gas-phase reaction MoEt5 → MoHEt4 + C2H4
functional: PBE0-D3(BJ)
remark: not checked against measurements
activation enthalpy at 298 K (one step): 107.9 kJ/mol
activation entropy at 298 K and 1 bar (one step): -4 J/(mol K)

interstitial H in amorphous In-Ga-Zn-O with an In:Ga:Zn atomic ratio of 2:1:3, N = 162 atoms, sample 2
functional: r2SCAN
remark: a learned potential made the glass; the activation energy is too high, to judge by measurements
long-range migration barrier from the deepest site (charge +1): 1.24 eV

alpha-dibismuth tritelluride, boron on the bismuth site (B<sub>Bi</sub>), using elemental reference phases for the atomic chemical potentials
functional: rev-vdW-DF2 with HSE06 band edges
remark: not checked against measurements
formation energy with Fermi level in mid gap: 2.42 eV
most stable charge with Fermi level in mid gap: 0.00 e

O vacancy close to the interface between Al<sub>2</sub>O<sub>3</sub> and the cation-terminated (001) surface of In<sub>0.5</sub>Ga<sub>0.5</sub>As, 5.8 Å into the amorphous Al2O3 from interface 1, the upper cation-terminated (001) face of In0.5Ga0.5As against Al2O3, total charge +1, reaction: H in the O vacancy → the vacancy + H on a nearby anion
functional: r2SCAN
remark: one path at one site in one model; the products have a lower arrangement; only H's modes are counted; not checked against measurements
zero-point correction to the forward barrier (with hydrogen): -0.052 eV
zero-point correction to the forward barrier (with deuterium): -0.037 eV
zero-point correction to the reverse barrier (with hydrogen): -0.129 eV
zero-point correction to the reverse barrier (with deuterium): -0.091 eV
zero-point correction to the reaction energy (with hydrogen): 0.077 eV
zero-point correction to the reaction energy (with deuterium): 0.054 eV

L12 LaPd3 (Pm-3m), r2SCAN structure
functional: LAK
ballistic conductance per area (across the (001) plane): 0.354 ×10¹⁵ S/m²
ballistic conductance per area (across the (110) plane): 0.394 ×10¹⁵ S/m²
ballistic conductance per area (across the (111) plane): 0.420 ×10¹⁵ S/m²

a-InGaZnO<sub>4</sub>, O atom (bonded to 1 In and 2 Ga; 3.61 Å from the defect) at interstitial H (charge -1; as a hydroxyl; nearest metals In at 2.5 Å, Ga at 2.6 Å, Ga at 2.7 Å, In at 2.8 Å and Ga at 2.9 Å)
functional: r2SCAN
remark: not checked against measurements; a learned potential made the glass; metals trap two of the electrons, and in HSE06 such forms are almost never as stable as charge +1; without the cell's charged background, about 0.2 eV higher per unit of positive charge; with the core hole its sign may differ
initial-state O 1s binding-energy shift (relative to its element's mean in the defect-free film): 0.04 eV
initial-state O 1s binding-energy shift (relative to the same atom without the defect): 0.17 eV

amorphous SiOCN network in which 11% of the atoms are hydrogen (simulation cell Si<sub>40</sub>O<sub>40</sub>N<sub>18</sub>C<sub>10</sub>H<sub>14</sub>), reaction Si-O + H2O → Si-OH + H-O of one molecule with one Si-O bond, minimum from a search over such bonds
functional: rev-vdW-DF2 on r2SCAN+rVV10 geometries
remark: barely checked against measurements; the glass is a bond-switching model; probably about 0.2 eV too low, to judge by coupled cluster on molecules
transition-state energy (relative to the free gas and the empty glass): 0.36 eV

Rh growth on Rh(211) by thermal ALD with alternating pulses of Rh(C<sub>2</sub>H<sub>4</sub>)<sub>2</sub>(acac) and Si<sub>2</sub>H<sub>6</sub>, doses: 10 Pa for 2 s then 100 Pa for 10 s, with 5 s purges, acac: acetylacetonate
functional: a mean-field microkinetic model on r2SCAN+rVV10//rev-vdW-DF2 (worse than guessing on published processes)
remark: this model missed its lab check; every site acts as a step edge in the model; the model has no sink for the precursor's carbon, so any that stays limits growth; saturation is unsure, as dense layers rebuild the surface; the slab's lower magnetic state isn't used; no growth of Rh, with solid Rh3Si4 favoured; that may be false, as this functional puts deposition too far uphill
net Rh growth per cycle (100 °C): 0.00 atoms/nm²
net Rh growth per cycle (200 °C): 0.00 atoms/nm²
net Rh growth per cycle (300 °C): 0.00 atoms/nm²
net Rh growth per cycle (400 °C): 0.00 atoms/nm²

SiO<sub>2</sub>(101) (α-cristobalite, single SiOH: 4.9 nm⁻²), C atom (in C16H41N4Nb; bonded to 2 H, N and C; C-N 1.50 Å, C-C 1.51 Å) of reacted Nb(NtBu)(NEt2)3 (turned into C16H41N4Nb (with H2 from the slab, on O)), coverage 0.61 × 10¹⁴ cm⁻²
functional: r2SCAN ΔSCF on r2SCAN+rVV10 geometries
remark: its lab check passed, but had no case like this; other products may be lower
core-level C 1s binding energy (from the vacuum level of the adsorbate-free surface, calibrated to one measured line): 290.84 eV

H_i near the a-HfO<sub>2</sub>/a-SiO<sub>2</sub> interface, distance to interface 2 = 0.4 Å, in a-SiO<sub>2</sub>, CN(O) = 1 at q = +1, CN(Si) = 1 at q = -1
functional: HISS
remark: one site in one model; a metastable level in HSE06; the H stays a proton, with its electrons on the stack's own atoms; not converged with the cell's size; its depth differs with its charge; the same calculation in HSE06 missed its lab check
transition level above valence band of amorphous HfO2 (0/-1): 2.79 eV

gaseous Ta(NMe2)5, name: pentakis(dimethylamido)tantalum (PDMAT)
functional: ωB97M-V//ωB97X-D3(BJ)
N 2p share of the orbital emptied by vertical ionization: 77 %
H 1s share of the orbital emptied by vertical ionization: 16 %
root-mean-square radius of the orbital emptied by vertical ionization: 2.3 Å

gaseous SnCl4(PH3), name: tetrachloro(phosphine)tin
functional: B2GP-PLYP-D3(BJ)//ωB97X-D3(BJ)
remark: not checked against measurements
vertical ionization energy: 10.48 eV
vertical electron affinity: 1.29 eV
adiabatic electron affinity: 2.41 eV
anion vertical detachment energy: 3.47 eV

bare Si0.5Ge0.5(100), with buckled dimers (p(2×2)), etch step Br2(g) → Br (on 1 Ge) + Br (on 1 Si) (Br2 breaking its Br-Br bond), A<sub>cell</sub> = 1.22 nm²
functional: rev-vdW-DF2//r2SCAN+rVV10
remark: not checked against measurements; one random arrangement of the alloy
reaction energy (from the separated reactants to the product): -3.95 eV

C_Si + H near the SiO<sub>2</sub>/Si(001) interface, 3.8 angstroms inside the silicon from interface 1
functional: TASK
remark: one site in one model; shallow levels aren't counted
stable charge with the Fermi level at the VBM of Si: 0.00 e
stable charge with the Fermi level at the CBM of Si: -1 e

amorphous phase of In-Ga-Zn-O with 1:2:1 cation stoichiometry, O atom (bonded to 2 Ga; to 3 Ga without the defect; 3.10 Å from the defect) at an O vacancy (charge +2; the missing O was bonded to 2 Ga and 1 Zn; nearest metals Zn at 2.1 Å, Ga at 2.7 Å, Ga at 2.9 Å, Ga at 3.3 Å and Ga at 3.3 Å)
functional: LAK on r2SCAN geometries
remark: such values missed their lab check; a learned potential made the glass; includes a lasting rearrangement of the glass
quadrupole coupling C_Q of ¹⁷O: -4.21 MHz

gaseous SiI(NMe2)2⁺, cation of: bis(dimethylamido)iodosilicon
functional: ωB97M-V//ωB97X-D3(BJ)
ground-state spin multiplicity: 1